Simulation summary

tetragonal IrO$_{2}$ (iridium dioxide) in P4$_{2}$/mnm, No. 136, Sn in solid solution, Δμ$_{i}$ ≤ 0 and vacancy E$_{f}$ ≥ 0 as the only bounds on the rich limits, no limits from other compounds | PBEsol on r²SCAN geometries (remark: the same calculation in r2SCAN missed its lab check; this route is in doubt) | equilibrium E$_{a}$ for Ir-vacancy-assisted diffusion from the ground-state site, Ir-rich 7.68 eV | activation energy for Ir-vacancy-mediated diffusion at equilibrium under O-rich conditions, referenced to the most stable site 5.02 eV